DFT results

r2SCAN+SOC predicts that holes in Ba2PtZrO6 (space group Fm-3m) has a Seebeck coefficient at 600 K and a carrier concentration of 1e+18 cm⁻³ of 781 μV/K, a Seebeck coefficient at 600 K and a carrier concentration of 1e+19 cm⁻³ of 582 μV/K, a Seebeck coefficient at 600 K and a carrier concentration of 1e+20 cm⁻³ of 384 μV/K and a Seebeck coefficient at 600 K and a carrier concentration of 1e+21 cm⁻³ of 191 μV/K.
HSE06+SOC predicts that electron transport in Zr2ON2 (space group P1) has a Seebeck coefficient at 600 K and a carrier concentration of 1e+18 cm⁻³ of -524 μV/K, a Seebeck coefficient at 600 K and a carrier concentration of 1e+19 cm⁻³ of -328 μV/K, a Seebeck coefficient at 600 K and a carrier concentration of 1e+20 cm⁻³ of -147 μV/K and a Seebeck coefficient at 600 K and a carrier concentration of 1e+21 cm⁻³ of -34 μV/K.
HSE06+SOC predicts that electron transport in LaBi3S6 (space group P21/m) has a Seebeck coefficient at 600 K and a carrier concentration of 1e+18 cm⁻³ of -584 μV/K, a Seebeck coefficient at 600 K and a carrier concentration of 1e+19 cm⁻³ of -387 μV/K, a Seebeck coefficient at 600 K and a carrier concentration of 1e+20 cm⁻³ of -197 μV/K and a Seebeck coefficient at 600 K and a carrier concentration of 1e+21 cm⁻³ of -29 μV/K.
r2SCAN+SOC gives electron transport in BaSn (space group Cmcm) (remark: The undoped crystal's own electrons and holes change the coefficient by 10 μV/K or more up to 10²¹ per cm³ at 300 K, up to 10²¹ at 600 K and up to 10²¹ at 900 K, and the second set's often at heavier doping and lower temperature too. Those values hang on the overlap, and on giving electrons and holes the same relaxation time. r2SCAN can close a real gap. HSE06 gives these bands no gap) a Seebeck coefficient at 600 K and a carrier concentration of 1e+18 cm⁻³ of -8 μV/K, a Seebeck coefficient at 600 K and a carrier concentration of 1e+19 cm⁻³ of -8 μV/K, a Seebeck coefficient at 600 K and a carrier concentration of 1e+20 cm⁻³ of -11 μV/K and a Seebeck coefficient at 600 K and a carrier concentration of 1e+21 cm⁻³ of -37 μV/K.
r2SCAN+SOC predicts that electron transport in Sr2TeS (space group R-3m) has a Seebeck coefficient at 600 K and a carrier concentration of 1e+18 cm⁻³ of -582 μV/K, a Seebeck coefficient at 600 K and a carrier concentration of 1e+19 cm⁻³ of -384 μV/K, a Seebeck coefficient at 600 K and a carrier concentration of 1e+20 cm⁻³ of -195 μV/K and a Seebeck coefficient at 600 K and a carrier concentration of 1e+21 cm⁻³ of -60 μV/K.
HSE06+SOC predicts that p-type transport in Cs2LiVS4 (space group Fddd) has a Seebeck coefficient at 600 K and a carrier concentration of 1e+18 cm⁻³ of 718 μV/K, a Seebeck coefficient at 600 K and a carrier concentration of 1e+19 cm⁻³ of 520 μV/K, a Seebeck coefficient at 600 K and a carrier concentration of 1e+20 cm⁻³ of 322 μV/K and a Seebeck coefficient at 600 K and a carrier concentration of 1e+21 cm⁻³ of 136 μV/K.
HSE06+SOC predicts that electrons in HgIn2S4 (space group Fd-3m) has a Seebeck coefficient at 600 K and a carrier concentration of 1e+18 cm⁻³ of -299 μV/K and a Seebeck coefficient at 600 K and a carrier concentration of 1e+19 cm⁻³ of -127 μV/K.
r2SCAN+SOC gives p-type transport in PdSb2 (space group Pa-3) (remark: The undoped crystal's own electrons and holes change the coefficient by 10 μV/K or more up to 10²¹ per cm³ at 300 K, up to 10²¹ at 600 K and up to 10²¹ at 900 K, and the second set's often at heavier doping and lower temperature too. Those values hang on the overlap, and on giving electrons and holes the same relaxation time. HSE06 gives these bands no gap) a Seebeck coefficient at 600 K and a carrier concentration of 1e+18 cm⁻³ of 28 μV/K, a Seebeck coefficient at 600 K and a carrier concentration of 1e+19 cm⁻³ of 28 μV/K, a Seebeck coefficient at 600 K and a carrier concentration of 1e+20 cm⁻³ of 29 μV/K and a Seebeck coefficient at 600 K and a carrier concentration of 1e+21 cm⁻³ of 28 μV/K.